Simulation summary

DD-r²SCAN + one-dimensional multiphonon theory with HSE06 coupling run on beta-gallium(III) oxide (C2/m), point defect C_i, net magnetization 1 μB (q = +3), 0 μB (q = +2), metastable geometry for q = +2 (remark: one charge is never the lowest (negative U); a lower electronic state was found; one vibration describes it poorly; near or past the s-wave limit, so it only shows fast capture; such values missed their lab check badly, and real capture can be far faster) finished: direct multiphonon capture cross-section at 300 K (electron capture at charge +3) = 4.4e-12 cm²
HSE06 + one-dimensional multiphonon theory run on C (carbon) (Fd-3m), point defect V_C, total magnetic moment 0 μB for q = +2 and 1 μB for q = +1 (remark: such values missed their lab check badly, and real capture can be far faster) finished: direct multiphonon capture cross-section at 300 K (hole capture at charge +1) = 3.1e-19 cm², direct multiphonon capture cross-section at 150 K (hole capture at charge +1) = 3.7e-20 cm², direct multiphonon capture cross-section at 450 K (hole capture at charge +1) = 8.1e-19 cm², direct multiphonon capture coefficient at 300 K (hole capture at charge +1) = 4.6e-12 cm³/s, activation energy of the capture cross-section near 300 K (hole capture at charge +1) = 0.07 eV